{"formula": "RbInW2O8", "sg": "P-3m1", "xc": "HSE06", "total (electronic + ionic) dielectric constant": 6.3}
{"formula": "TlCuZnS2", "sg": "I-4m2", "xc": "r²SCAN+rVV10", "total (electronic + ionic) dielectric constant": 32.7}